## K4TeO5 in I4
r2SCAN, averaged at 300 K, over all directions results
remark: or more
average hole effective mass: 50.00 m₀